Task: estimate the GGA-PBEsol result for ordered Sn₀.₅Si₀.₅O₂ (100) (space group #113) (6.7 Å thick layer).
Answer: calculated bandgap energy 1.9 eV

Q: What does GGA-PBE give for Ta₄Cu₃PtAl₈ (space group #71)?
A: The volumetric mass density is 8.742 g/cm³, the average distance from each atom to its closest neighbor is 2.706 Å, the a is 5.426 Å, the b is 8.537 Å, the lattice constant c is 10.87 Å and the mean separation ⟨d⟩ between copper and its 12 closest neighbors is 2.815 Å.